DFT results

When the (010) Sr<sub>4</sub>Ag surface in Fdd2, #43 (d<sub>slab</sub> = 3.8 Å) is calculated with r²SCAN, the density of states within about 0.2 eV of the Fermi level is 1.456 states/eV per atom. We ran r²SCAN on a (001) film of Ni<sub>3</sub>P (ca. 10 Å thick, outermost nickel exchanged for platinum) and found that its density of states within about 0.2 eV of the Fermi level is 0.464 states/eV per atom.